DFT results

crystal & symmetry & method & remark & energy of mixing from La4PdPS2 and La4PdPSe2 in the P2/m structure [meV/atom] \\
\hline
La$_{4}$PdPSeS & P2/m & LAK & doubtful: it includes the strain energy of another functional's geometry & -1.330 \\